Formula; Functional; Remark; Activation energy for migration of the Si–vacancy pair on Ir sites along [310] [eV]; Activation energy for migration of the Si–vacancy pair on Ir sites along [-130] [eV]
Si diffusion along the Σ5 (001) twist grain boundary in fcc Ir; r²SCAN; this method missed its lab check; 1.22; 1.22